Q: What does r2SCAN on HSE06 geometries give for Mg on Hf's site next to Ta on Hf's site in monoclinic HfO2 (P21/c) (charge -2, spin 1/2, about C1 symmetry, nucleus: Hf with 7 O at 2.06 to 2.24 Å, 3.44 Å from the atom with the most spin)?
A: The net spin on the atom (in its Voronoi cell) is 0.015 electrons.

Task: estimate the r2SCAN on HSE06 geometries result for substitutional Mo on the Si site in 4H-carborundum (4H polytype, charge -1, spin 3/2, on the quasi-cubic site of Si, about Cs symmetry, nucleus: Si with 4 C at 1.85 to 1.89 Å, 3.11 Å from the atom with the most spin, mean of 2 alike).
Answer: net spin on the atom (in its Voronoi cell) 0.032 electrons